First-principles data

formula  symmetry  case  theory  result  observed
GeSi2N4  Pm  Al substituting for Si (site 1 of 4), 1 in 8  HSE06  calculated widest band gap in the vicinity of the Fermi level 4.358 eV; calculated energy separation between the highest filled and lowest empty states 0.000 eV; largest on-site spin moment 0.263 Bohr magnetons  -
monoclinic ordered Ge0.5Si0.5O2  #5  Bi substitutional on Ge, 1 in every 6 substituted  HSE06  calculated widest band gap in the vicinity of the Fermi level 3.108 eV; calculated energy separation between the highest filled and lowest empty states 1.581 eV; net μ_spin per cell 1 Bohr magnetons; largest on-site spin moment 0.199 Bohr magnetons  -
tetragonal hafnium nickel silicide (HfNiSi)  #119  Ga substitutional on Si, at a (001) biaxial strain of -0.75% (ordered structure's axes), site fraction 1/8  PBE  calculated widest band gap in the vicinity of the Fermi level 0.562 eV; calculated energy separation between the highest filled and lowest empty states 0.000 eV  -
K2NbBiO6  Fm-3m  -  r²SCAN  calculated widest band gap in the vicinity of the Fermi level 0.899 eV; calculated energy separation between the highest filled and lowest empty states 0.399 eV  -
Hf2ZrTiO8  P-42m  neutral Ti interstitial, 24-atom cell  PBEsol  calculated widest band gap in the vicinity of the Fermi level 2.325 eV; calculated energy separation between the highest filled and lowest empty states 0.707 eV  -
Ga3AlP3As  R3m  -  PBEsol  calculated widest band gap in the vicinity of the Fermi level 1.206 eV; calculated energy separation between the highest filled and lowest empty states 1.206 eV  -
cubic titanium tin oxide (TiSnO4)  #216  -  PBE  calculated widest band gap in the vicinity of the Fermi level 3.969 eV; calculated energy separation between the highest filled and lowest empty states 3.969 eV  -
trigonal indium gallium aluminum nitride (In2GaAl3N6)  #156  -  HSE06@PBE  calculated widest band gap in the vicinity of the Fermi level 2.233 eV; calculated energy separation between the highest filled and lowest empty states 2.233 eV  -
rhombohedral ordered PbSe0.75Te0.25  #166  neutral Se antisite on the Te site, 32 atoms/cell  r²SCAN  calculated widest band gap in the vicinity of the Fermi level 0.490 eV; calculated energy separation between the highest filled and lowest empty states 0.490 eV  -
2H-gallium monoarsenide  -  -  LDA  calculated widest band gap in the vicinity of the Fermi level 0.502 eV; calculated energy separation between the highest filled and lowest empty states 0.502 eV  GaAs (cubic, F-43m): band gap 1.4 eV (298 K)
α-cadmium(II) sulfate  -  Ga substitutional on Cd, 1 in every 4 substituted  PBE+D3(BJ)  calculated widest band gap in the vicinity of the Fermi level 1.473 eV; calculated energy separation between the highest filled and lowest empty states 0.000 eV  -
trigonal Cd3HgS3Se  #156  -  PBEsol  calculated widest band gap in the vicinity of the Fermi level 0.256 eV; calculated energy separation between the highest filled and lowest empty states 0.256 eV  -
monoclinic ordered Ga0.2Al0.8As  #8  -  HSE06  calculated widest band gap in the vicinity of the Fermi level 1.975 eV; calculated energy separation between the highest filled and lowest empty states 1.975 eV  -
beta-Ge3N4  P63/m  neutral N vacancy (site 2 of 2), 28-atom cell  HSEsol  calculated widest band gap in the vicinity of the Fermi level 2.534 eV; calculated energy separation between the highest filled and lowest empty states 0.000 eV  -
Ga2Al3P5  Cm  neutral Ga vacancy (site 1 of 2), 30-atom cell  r²SCAN  calculated widest band gap in the vicinity of the Fermi level 1.074 eV; calculated energy separation between the highest filled and lowest empty states 0.225 eV  -
orthorhombic ordered Sn0.5Si0.5O2  #20  -  HSE06@PBE  calculated widest band gap in the vicinity of the Fermi level 4.731 eV; calculated energy separation between the highest filled and lowest empty states 4.731 eV  -